## Zr5N2 (C2/c)
r²SCAN+rVV10 results
work of adhesion to Mg(0001) by r2SCAN+rVV10: 2.69 J/m²

## rhombohedral Sb₂Te₃ (R3̄m, no. 166), partner: Mg(0001)
r²SCAN+rVV10 results
work of adhesion to Mg(0001) by r2SCAN+rVV10: 0.60 J/m²
wetting ratio with Mg(0001) by r2SCAN+rVV10: 0.421
energy of the interface with Mg(0001) by r2SCAN+rVV10: 0.28 J/m²

## Dy3FeGe3 (C2/m)
r²SCAN+rVV10 results
work of adhesion to Mg(0001) by r2SCAN+rVV10: 1.28 J/m²
energy of the interface with Mg(0001) by r2SCAN+rVV10: 0.63 J/m²
wetting ratio with Mg(0001) by r2SCAN+rVV10: 0.902